compound & symmetry & system & theory & result \\
\hline
molybdenum iridium germanide MoIr$_{2}$Ge$_{3}$ & Pmc2$_{1}$, orthorhombic & - & DFT (r2SCAN) & field gradient's asymmetry (Mo) 0.07 \\
Pd2Pt6Al & P42/mnm & - & DFT (r2SCAN) & field gradient's asymmetry (Pd) 0.60; highest NQR line (Pd) 4.99 MHz \\
Ta-Co-Au compound Ta$_{2}$Co$_{3}$Au$_{2}$ & R$\bar{3}$m, rhombohedral & gold-197 Mössbauer spectra & DFT (r2SCAN) & field gradient's asymmetry (Au) 0.00 \\
Pd-Pt-Bi compound PdPtBi & C2/m, monoclinic & - & DFT (r2SCAN) & field gradient's asymmetry (Pd) 0.41; highest NQR line (Pd) 6.40 MHz; field gradient Vzz (Pt) -12.6 ×10²¹ V/m²; field gradient's asymmetry (Pt) 0.73 \\
Hf-Rh-Au compound Hf$_{3}$Rh$_{2}$Au$_{3}$ & P$\bar{6}$2m, hexagonal & - & DFT (r2SCAN) & field gradient's asymmetry (Hf) 0.08 \\
W-Rh-Pt compound WRhPt & Imm2, orthorhombic & - & DFT (r2SCAN) & field gradient's asymmetry (W) 0.49; field gradient Vzz (Pt) -7.22 ×10²¹ V/m²; field gradient's asymmetry (Pt) 0.72 \\
Ba-Au-Ga compound BaAuGa & P6$_{3}$/mmc, hexagonal & - & DFT (r2SCAN) & field gradient's asymmetry (Ga) 0.00 \\
yttrium iridium copper silicide YIrCuSi$_{2}$ & I$\bar{4}$m2, tetragonal & - & DFT (r2SCAN) & field gradient's asymmetry (Si) 0.05 \\
Mn-Au compound MnAu$_{3}$ & I4/mmm, tetragonal & - & DFT (r2SCAN) & field gradient's asymmetry (Mn) 0.22 \\
lanthanum iridium platinum antimonide La$_{2}$Ir$_{3}$PtSb$_{4}$ & P$\bar{4}$m2, tetragonal & - & DFT (r2SCAN) & field gradient's asymmetry (La) 0.23; field gradient Vzz (Pt) -4.83 ×10²¹ V/m²; field gradient's asymmetry (Pt) 0.00 \\
Co(O$_{2}$)F$_{2}$ & P2/c, monoclinic & - & r2SCAN+U+rVV10 & field gradient's asymmetry (Co) 0.02 \\
Mg2RhIrO8 & Cmmm & - & DFT (r2SCAN) & field gradient's asymmetry (Rh) 0.18 \\
W2Rh3Ir3 & P-6m2 & - & DFT (r2SCAN) & field gradient's asymmetry (Rh) 0.18; field gradient Vzz (Ir) -3.53 ×10²¹ V/m²; field gradient's asymmetry (Ir) 0.94; quadrupole coupling size (Ir) 69.6 MHz; highest NQR line (Ir) 39.6 MHz \\
Nb-Co-Pt compound Nb$_{2}$CoPt & P4/mmm, tetragonal & - & DFT (r2SCAN) & field gradient's asymmetry (Nb) 0.62; field gradient Vzz (Co) 0.40 ×10²¹ V/m² \\
Y2RuAuGa4 & Amm2 & - & DFT (r2SCAN) & field gradient's asymmetry (Ru) 0.21; field gradient Vzz (Au) 19.6 ×10²¹ V/m²; field gradient's asymmetry (Au) 0.30 \\
scandium niobium carbide Sc$_{5}$Nb$_{2}$C$_{5}$ & C2/m, monoclinic & - & DFT (r2SCAN) & field gradient's asymmetry (Nb) 0.21 \\
Ca-La-Pt compound Ca$_{5}$LaPt$_{6}$ & Cmmm, orthorhombic & - & DFT (r2SCAN) & field gradient's asymmetry (La) 0.14 \\
PdPtCu2 & P4/mmm & - & DFT (r2SCAN) & field gradient's asymmetry (Cu) 0.10 \\
platinum rhodium silicide Pt$_{2}$RhSi & C2/m, monoclinic & - & DFT (r2SCAN) & field gradient's asymmetry (Rh) 0.04 \\
Ti-Ta-Pt compound Ti$_{2}$TaPt$_{5}$ & Ibam, orthorhombic & - & DFT (r2SCAN) & field gradient's asymmetry (Ta) 0.41 \\
U-Pt-Sn compound UPtSn & P$\bar{6}$2m, hexagonal & - & DFT (r2SCAN) & field gradient's asymmetry (Sn) 0.06 \\
Ba2Pt3AuGa4 & P-4m2 & - & DFT (r2SCAN) & field gradient's asymmetry (Ba) 0.18; field gradient Vzz (Au) 23.3 ×10²¹ V/m²; field gradient's asymmetry (Au) 0.00 \\
Co5Pt6Cu & Cmmm & - & DFT (r2SCAN) & field gradient's asymmetry (Cu) 0.10 \\
lead mercury sulfide Pb$_{2}$HgS$_{3}$ & C2/m, monoclinic & - & r2SCAN+rVV10 & field gradient's asymmetry (Pb) 0.23; field gradient Vzz (Hg) -43.2 ×10²¹ V/m²; field gradient's asymmetry (Hg) 0.40; quadrupole coupling size (Hg) 405 MHz; highest NQR line (Hg) 208 MHz \\